First-principles data

Ac1 Al1 H1 Si1 (P3m1, no. 156)
functional: r²SCAN
density: 6.10 g/cm³
cohesive energy: 4.08 eV/atom
states at Fermi level: 0.391 per eV per atom

Ca1 Rh2 Si2 (I4/mmm, no. 139)
functional: PBEsol
density: 6.15 g/cm³
states at Fermi level: 0.30 per eV per atom

Ge1 Li2 O3 (Cc, no. 9)
functional: r²SCAN
density: 3.56 g/cm³
energy above competing phases: 15 meV/atom
cohesive energy: 4.71 eV/atom
expt.: Ge1 Li2 O3 (orthorhombic, Cmc21): density 3.53 g/cm³

B2 Hg3 O6 (R-3c, no. 167)
functional: r²SCAN
density: 7.77 g/cm³
energy above competing phases: -21 meV/atom
cohesive energy: 4.22 eV/atom

Li1 Mg2 N4 Tc1 (Pnma, no. 62)
functional: r²SCAN
density: 3.42 g/cm³
energy above competing phases: 7 meV/atom
cohesive energy: 4.50 eV/atom

TlSe-type TlInS2
functional: r²SCAN
density: 6.09 g/cm³
energy above competing phases: 18 meV/atom
cohesive energy: 3.28 eV/atom

LiNbO3 (Pna21)
functional: r²SCAN
density: 4.60 g/cm³
energy above competing phases: 31 meV/atom
cohesive energy: 6.07 eV/atom
expt.: LiNbO3 (R3c): density 4700 kg/m³ (single crystal, trigonal 3m)

Cs1 Li1 O3 Sn2 (R-3c, no. 167)
functional: r2SCAN+rVV10
density: 4.63 g/cm³
energy above competing phases: 52 meV/atom
cohesive energy: 4.23 eV/atom